{"compound": "a Si dangling bond (backed by two Si and one O) near the interface of SiO2 on Si(001) (model 3)", "system": "0.7 Å into the Si from interface 2, total charge +1, reaction: Si-H → bare Si + H in a nearby bond", "method": "HSE06", "remark": "one path at one site in one model; this method missed its lab check", "reverse barrier [eV]": 0.73}